Pd$_5$YCa$_4$ [P4/mmm, no. 123] / r2SCAN / ΔH$_f$ -0.7 eV per atom
CaLa6Se8 [Fm-3m] / r2SCAN+rVV10 / ΔH$_f$ -2.3 eV per atom
Hf10AuSn7 [P-31m] / r2SCAN / ΔH$_f$ -0.5 eV per atom
Zn$_3$La$_4$Sb$_8$ [I$\bar{4}$2m, no. 121] / r2SCAN+rVV10 / ΔH$_f$ -0.9 eV per atom
IrRh$_3$La$_2$Ge$_4$ [P$\bar{4}$m2, no. 115] / r2SCAN / ΔH$_f$ -0.9 eV per atom
NdPSe$_4$ [P$\bar{1}$, no. 2] / r2SCAN+rVV10 / ΔH$_f$ -1.0 eV per atom
MgAl2O4 [R3m] / r2SCAN / ΔH$_f$ -3.2 eV per atom [measured: MgAl2O4 (cubic, Fd-3m): formation enthalpy = -2312.9 kJ/mol (298 K)]
CrBaS$_2$ [P4/nmm, no. 129] / r2SCAN / ΔH$_f$ -1.7 eV per atom
Pt3In2Si [Cmcm] / r2SCAN / ΔH$_f$ -0.7 eV per atom
ZnMgS$_2$ [P$\bar{4}$m2, no. 115] / r2SCAN / ΔH$_f$ -1.3 eV per atom
BiSc$_7$P$_5$ [Cmcm, no. 63] / r2SCAN / ΔH$_f$ -1.5 eV per atom
CIF3 [Cmce] / r2SCAN+rVV10 / ΔH$_f$ -1.3 eV per atom
Ag(HF2)2F2 [C2/m] / r2SCAN+rVV10 / ΔH$_f$ -1.2 eV per atom
C17H13BF2N2O [P-1] / r2SCAN+rVV10 / ΔH$_f$ -0.3 eV per atom
AuK$_2$PO$_4$ [P2$_1$/m, no. 11] / r2SCAN / ΔH$_f$ -2.0 eV per atom
Pu$_4$NaO$_{12}$ [C2/m, no. 12] / r2SCAN / ΔH$_f$ -2.6 eV per atom